First-principles data

Br₆CaPbTl₂ [P2₁/c]; r2SCAN+rVV10; Br 4p orbital occupancy per atom: 5.5; VBM-referenced center of mass of the occupied Br 4p partial DOS: -1.54 eV